Calculated properties

We ran PET-OMat-S (machine-learned potential) on Hf2NbN3 (Immm) and found that its ΔE$_{f}$ is -1.6 eV atom⁻¹.
When NaLiH2 (P4/mmm) is calculated with GGA-PBEsol, the average high-frequency dielectric constant is 3.642, the mean long-wavelength refractive index is 1.908 and the double refraction (n$_{e}$ − n$_{o}$) is -0.014.
We ran PBE+D3(BJ) on rhombohedral ordered Hg$_{0.5}$Zn$_{0.5}$Se$_{0.5}$Te$_{0.5}$ (R3m, #160) (remark: doubtful: it includes the strain energy of another functional's geometry) and found that its ΔE$_{f}$ is -0.2 eV atom⁻¹.
We ran GGA-PBEsol on an atomically thin sheet of P and found that its electron affinity is 4.3 eV.
We ran r²SCAN+rVV10 on Cd at the Sb position ($\mathrm{Cd_{Sb}}$) (site 3 of 4) in triclinic ordered GeSb$_{2}$Se$_{0.5}$Te$_{3.5}$ (P1, #1) (1-in-8 replacement) and found that its a is 4.187 Å, its b-axis lattice constant is 7.258 Å, its lattice constant c is 14.07 Å, its average distance from the dopant site to its 6 nearest neighbors is 3.005 Å and its per-atom volume change ΔV/V$_{0}$ is -1.492 %.
When HfTaTiVSi8 (Cm, monoclinic) is calculated with GGA-PBEsol, the density of states within about 0.4 eV of the Fermi energy is 0.452 states/eV per atom and the alloy formation enthalpy from the Cm parent compounds Hf$_{2}$TiVSi$_{8}$ and Ta$_{2}$TiVSi$_{8}$ is 0.127 meV per atom.
We ran GGA-PBEsol on Pd at the Cu position ($\mathrm{Pd_{Cu}}$) in θ-Al$_{2}$Cu (1-in-8 replacement) and found that its substitutional energy is -1.2 eV.
When monoclinic ordered Ta$_{0.5}$Nb$_{0.5}$S$_{2}$ (Cm, #8) is calculated with PW91, the calculated VBM–CBM gap is 0.0 eV.